SnI2O3S2 [P3121, #152] by TM -> electron band mass 2.18 m_e
rubidium tin antimonide Rb2SnSb2 [Ibam, #72] by r2SCAN meta-GGA -> electron band mass 1.20 m_e
ordered Hf0.25Ti0.75O2 [Cm, #8], (001) biaxial strain, ε = +1% by r2SCAN meta-GGA -> electron band mass 0.76 m_e
sodium zinc tin sulfide Na2ZnSnS4 [I-42m, #121] by AK13 (remark: doubtful) -> electron band mass 0.71 m_e
SnO2 [I4/m], on the lattice of PbO2 by r2SCAN meta-GGA -> electron band mass 0.27 m_e; vs measured: unstrained SnO2 (rutile, P42/mnm): electron mass = 0.24 m_e
Sb2SSe2 [C2/m, #12], at 0.5 GPa by DFT-LDA -> electron band mass 0.16 m_e
lanthanum(III) telluride [Fddd, #70] by DFT (PBEsol) -> electron band mass 0.40 m_e
C27H22N2O [P-1] by DFT-LDA -> electron band mass 2.58 m_e
C4H12Br4FeAs [F-43m, #216], +1.5% [001]/[110] shear strain by HSE06+D3 (remark: doubtful: the result may have an error that comes from the set-up or the analysis) -> electron band mass 3.41 m_e
niobium tetrachloride [C2/m, #12] by rev-vdW-DF2 -> electron band mass 2.15 m_e
yttrium scandium indium nitride YScIn2N4 [I-4m2, #119] by LMBJ -> electron band mass 0.26 m_e
KRbGeF6 [P312, #149] by HSE06 hybrid DFT -> electron band mass 0.60 m_e
zinc metagermanate [P21/m, #11] by optB88-vdW -> electron band mass 0.30 m_e
Ba2GeSe4 [P21/m] by DFT (PBEsol) -> electron band mass 0.33 m_e
potassium hexafluoropalladate(IV) [Fm-3m, #225] by DFT (PBEsol) -> electron band mass 1.98 m_e
C4H12Br4FeN [F-43m, #216] by rVV10 (remark: doubtful) -> electron band mass 8.36 m_e
selenium monosulfide [P1, #1], at 3 GPa by DFT-LDA -> electron band mass 0.83 m_e
AgLiK2Br2Cl2 [Pmm2, #25] by r2SCAN meta-GGA -> electron band mass 0.41 m_e
ordered In0.5Ga1.5Se2Te [Cm, #8] by r2SCAN meta-GGA -> electron band mass 0.16 m_e
zircon-type lutetium orthovanadate, ε_[110] = +0.5%, uniaxial by HLE16 -> electron band mass 1.63 m_e
chalcopyrite zinc silicon phosphide [I-42d, #122] by DFT (PBEsol) -> electron band mass 0.34 m_e; vs measured: electron mass = 0.11 m_e (300 K, Hall effect)
cesium tantalum selenide Cs3TaSe4 [I-42m, #121] by MS-PBEl -> electron band mass 1.06 m_e
Cd3STe2 [Imm2, #44], (001) biaxial strain, ε = -2% by SOGGA -> electron band mass 0.07 m_e
SiI3At [Pmn21, #31], at 2 GPa by revTPSS -> electron band mass 0.68 m_e